DFT results

| formula | system | method | remark | thermodynamically stable charge state over the entire 4H-SiC band gap [e] |
|---|---|---|---|---|
| C on Si's site near the interface of Al2O3 on 4H-SiC(0001) | 5.9 Å into the 4H-SiC from interface 1, the Si face, (0001), of 4H-SiC against Al2O3, at a site bonded to 4 C | HSE06 | one site in one model; shallow levels aren't counted | 0.00 |
| C on Si's site near the interface of nitrided SiO2 on the polar faces of 4H-SiC | interface 2: nitrided SiO2/4H-SiC(000-1), C face, depth into amorphous SiO2: 5.6 Å, site coordination: 4 O | TASK | one site in one model; shallow levels aren't counted | 0.00 |